crystal & space group & theory & volume [A^3/atom] \\
\hline
C$_{5}$H$_{3}$Cl$_{2}$N & Fmm2 & BEEF-vdW & 15.3 \\